According to ωB97M-V//r2SCAN+rVV10, HNMe2 adsorbed on zinc-blende ZnS(110), with one H2S for each top Zn, a third of them split into SH and H (molecular adsorption, coverage 0.82 nm⁻²) (remark: not checked against measurements; the surface is metastable, as it has a lower form; at best metastable, as a reacted form is lower in r2SCAN+rVV10) has an electronic adsorption energy ΔE_ads, exothermic negative of -0.48 eV.